Task: estimate the PBEsol+DMFT result for neutral v_C (next to 1 Cr and 5 Ta) in CrTa5C6 (P-1) (36 atoms/cell).
Answer: maximum dynamically screened moment of a d shell in the paramagnetic state 1.659 μ_B and largest instantaneous d-electron local moment 2.413 μ_B

Task: estimate the PBEsol+DMFT result for Pd3V (Pm-3m).
Answer: maximum dynamically screened moment of a d shell in the paramagnetic state 1.637 μ_B and largest instantaneous d-electron local moment 2.389 μ_B

Task: estimate the PBEsol+DMFT result for a (100) slab of Ni2YSb2 (P4/nmm) (film thickness 4.4 Å).
Answer: maximum dynamically screened moment of a d shell in the paramagnetic state 0.112 μ_B, largest instantaneous d-electron local moment 1.000 μ_B and mass enhancement m*/m 1.292

Task: estimate the PBEsol+DMFT result for melilite-type CoBa2Si2O7.
Answer: maximum dynamically screened moment of a d shell in the paramagnetic state 2.884 μ_B and largest instantaneous d-electron local moment 2.905 μ_B